| Formula | Theory | Segregation energy per defect [eV] | Boundary energy [J/m²] |
|---|---|---|---|
| tungsten Σ5(100) twist boundary with interstitial nitrogen at site 2 | r2SCAN (on a learned potential's structure, mesh ang: 32) | -3.34 | 2.01 |